Formula, Space group, Case, Theory, Remark, Result
Ge1 Lu1 Pd2, "Pnma, no. 62", "r2SCAN structure, axes c < b < a", DFT (PBEsol), -, Sharvin conductance per unit area through the (001) plane 0.199 ×10¹⁵ S/m²; Sharvin conductance per unit area through the (100) plane 0.200 ×10¹⁵ S/m²; Sharvin conductance per unit area through the (010) plane 0.314 ×10¹⁵ S/m²; Sharvin conductance per unit area through the (110) plane 0.255 ×10¹⁵ S/m²; Sharvin conductance per unit area through the (101) plane 0.206 ×10¹⁵ S/m²; Sharvin conductance per unit area through the (011) plane 0.237 ×10¹⁵ S/m²
In3 Ni2, "P-3m1, no. 164", -, TASK, not checked against measurements, Sharvin conductance per unit area through the (0001) plane 0.422 ×10¹⁵ S/m²; Sharvin conductance per unit area through the (10-10) plane 0.544 ×10¹⁵ S/m²; Sharvin conductance per unit area through the (11-20) plane 0.532 ×10¹⁵ S/m²; Sharvin conductance per unit area through the (10-11) plane 0.517 ×10¹⁵ S/m²; average Sharvin conductance per unit area over all plane orientations 0.507 ×10¹⁵ S/m²
Ga3 Ni5 Sn2, "Cmcm, no. 63", "r2SCAN structure, axes a < c < b", DFT (PBEsol), -, Sharvin conductance per unit area through the (001) plane 0.460 ×10¹⁵ S/m²; Sharvin conductance per unit area through the (100) plane 0.704 ×10¹⁵ S/m²; Sharvin conductance per unit area through the (010) plane 0.504 ×10¹⁵ S/m²; Sharvin conductance per unit area through the (110) plane 0.704 ×10¹⁵ S/m²; Sharvin conductance per unit area through the (101) plane 0.694 ×10¹⁵ S/m²; Sharvin conductance per unit area through the (011) plane 0.500 ×10¹⁵ S/m²
C2 La1 Ni1, "Amm2, no. 38", "r2SCAN structure, axes a < b < c", r²SCAN with spin–orbit coupling, -, Sharvin conductance per unit area through the (001) plane 0.355 ×10¹⁵ S/m²; Sharvin conductance per unit area through the (100) plane 0.532 ×10¹⁵ S/m²; Sharvin conductance per unit area through the (010) plane 0.423 ×10¹⁵ S/m²; Sharvin conductance per unit area through the (110) plane 0.502 ×10¹⁵ S/m²; Sharvin conductance per unit area through the (101) plane 0.502 ×10¹⁵ S/m²; Sharvin conductance per unit area through the (011) plane 0.390 ×10¹⁵ S/m²